NbVSb4(010) slab (Cm), 7.2 Å film / HSE06 hybrid DFT (remark: doubtful: it includes the strain energy of another functional's geometry) / surface energy: 1.32 J/m²
AgAl(100) slab (P4/mmm), 12.8 Å film / EAM (force field) / surface energy: 1.09 J/m²
LiTaRuSi (F-43m), (110) surface, 14.8 Å film / DFT (PBEsol) / surface energy: 2.40 J/m²
VWMo2Si8(010) slab (Cmm2), 3.9 Å film / HISS+SOC (remark: doubtful: it includes the strain energy of another functional's geometry) / surface energy: 2.79 J/m²
AgPS(100) slab (Pnma), 5.9 Å film / HSE06 hybrid DFT / surface energy: 0.19 J/m²
In3Al2P5 (Cm), (010) surface, 6.1 Å film / HSEsol (remark: doubtful: it includes the strain energy of another functional's geometry) / surface energy: 0.92 J/m²
Sc2S (P63/mmc), (10-10) surface, 5.9 Å film / HSE06 hybrid DFT (remark: doubtful: it includes the strain energy of another functional's geometry) / surface energy: 1.11 J/m²
Ta3O7F(010) slab (Cmmm), 10.7 Å film / DFT-LDA (remark: doubtful: it includes the strain energy of another functional's geometry) / surface energy: 1.52 J/m²
AgZnGaTe3(010) slab (Cm), 10.8 Å film / AM05 (remark: doubtful: it includes the strain energy of another functional's geometry) / surface energy: 0.26 J/m²
Pt2AuAg3 (P-3m1), (0001) surface, 7.1 Å film / vdW-DF-cx (remark: doubtful: it includes the strain energy of another functional's geometry) / surface energy: 1.47 J/m²
LiCaSn(11-20) slab (P-6m2), 7.3 Å film / WC (remark: doubtful: it includes the strain energy of another functional's geometry) / surface energy: 0.89 J/m²
BaPtAl2 (R3m), (11-20) surface, 6.5 Å film / SevenNet-0 (machine-learned potential) / surface energy: 0.68 J/m²